Computed values

[r2SCAN+rVV10] K2SrCdBi2 in Pmc21, no. 26: B_0 = 24 GPa